Within HSEsol, CdHg4Se3STe (space group No. 20) (+2% biaxial (010) strain at constant perpendicular cell length) is found to have a strain-induced change in total energy of 8.038 meV atom⁻¹ and an avg. in-plane stress (+ = tension) of 2.147 GPa.
InAl4Sb2As3 (space group No. 119) was studied in SevenNet-0 (machine-learned potential), where its polycrystalline shear modulus in the Voigt-Reuss-Hill approximation equals 21.55 GPa, its modulus of elasticity (Hill average) equals 56.97 GPa, its second-order elastic constant C11 equals 83.69 GPa, its second-order elastic constant C12 equals 30.76 GPa, its second-order elastic constant C13 equals 43.03 GPa and its second-order elastic constant C33 equals 79.18 GPa.
CoIrNiSi6 (space group P3m1) was studied in r2SCAN meta-GGA, where its cell volume per atom equals 13.5 Å^3/atom.
LuGaF6 (space group No. 148) was studied in DD-r2SCANH, where its theoretical direct band gap equals 12.55 eV.
LiNbO3-type MgTiO3 (-2% (0001) biaxial strain) was studied in DFT (PBEsol), where its conduction-band effective mass equals 1.76 mₑ.
Within MACE-MPA-0+D3(BJ) (machine-learned potential), Ba2ZrTiO6 (space group P4/mmm) is found to have a cell volume per atom of 14.1 Å^3/atom.
Within DFT (PBEsol), MgHf2Ni9 (space group No. 123) (+2.4% biaxial (001) strain at constant perpendicular cell length) is found to have a DOS within ~0.4 eV of EF of 0.932 states/eV per atom, a spin polarization ratio near the Fermi energy of -16.90 %, a maximum spin magnetic moment on a single atom of 0.313 μB and an avg. in-plane stress (+ = tension) of 8.623 GPa.
Within mTASK, Rb2SiH6 (space group No. 225) is found to have a harmonic average of the effective mass of holes over crystal directions of 2.605 mₑ.
Within r2SCAN+rVV10, IrCo2 (space group No. 164) (+2.4% biaxial (0001) strain at constant perpendicular cell length) is found to have a DOS within ~0.4 eV of EF of 1.177 states/eV per atom and a maximum spin magnetic moment on a single atom of 1.975 μB.
Within HSE06 hybrid DFT, Ruddlesden-Popper Sr2SnO4 (space group No. 139) (under an applied pressure of 3 GPa) is found to have an a of 4.026 angstrom, a length of lattice vector c of 12.54 angstrom, a theoretical density of 5.851 g/cm^3, a nearest-neighbor distance averaged over all atoms of 2.129 angstrom, a shortest bond length from Sr to its first coordination sphere of 2.380 angstrom and a longest Sr–neighbour distance in the first coordination sphere of 2.380 angstrom. As measured, Sr2SnO4 (K2NiF4 type, I4/mmm) at ambient pressure has a = 4.052, c = 12.58 Å.
Within DFT-LDA, CSe2 (space group Cmce) (remark: doubtful: it includes the strain energy of another functional's geometry) is found to have a formation energy of 0.88 eV/atom.
SrFeHgGa2 (space group No. 123) was studied in r2SCAN meta-GGA (remark: not the ground state; doubtful), where its formation energy equals -0.16 eV/atom.